Calculations on an In atom (with a share of the trapped electrons; neighbours O at 2.24, 2.32, 2.33 and 2.45 Å; nearest metal Ga at 3.06 Å; 3.96 Å from the defect) at an O vacancy holding one H (charge -1; as H on metal; the missing O was bonded to 2 In and 1 Ga; nearest metals Ga at 2.1 Å, Ga at 2.3 Å, In at 2.6 Å, In at 2.8 Å and In at 3.5 Å) in InGaZnO<sub>4</sub> in the amorphous phase with HSE06 on r2SCAN geometries (remark: such values missed their lab check, which had only other elements; a learned potential made the glass; it may ionize in a larger cell; metals trap two of the electrons, and in HSE06 such forms are almost never as stable as charge +1) yield a quadrupole coupling C_Q of ¹¹⁵In of -168 MHz and a field-gradient asymmetry η of 0.29.